Computed values

Within r2SCAN+D3(BJ)-ATM, KLiS(11-20) surface [P6$_{3}$/mmc, #194] (slab thickness = 10.4 Å) is found to have an ionization potential of 4.44 eV.
Within DFT (PBEsol), the (100) surface of SrMgGe [Pnma] (7.8 Å film) is found to have an ionization potential of 2.78 eV.
Within EV93, a (10-10) slab of RbLi2SbBr6 [R-3, rhombohedral] (7.9 Å film) is found to have an ionization potential of 5.97 eV.
ordered Cd$_{0.5}$Zn$_{0.5}$Se(11-20) surface [R3m, #160] (slab thickness = 8.3 Å) was studied in DFT (r2SCAN), where its ionization potential equals 6.00 eV.